According to AM05, Cu$_{12}$InGaSn$_{2}$ in P$\bar{6}$m2, no. 187 (remark: doubtful: it includes the strain energy of another functional's geometry) has an energy of mixing from Cu6InSn and Cu6GaSn in the P-6m2 structure of 3.215 meV/atom.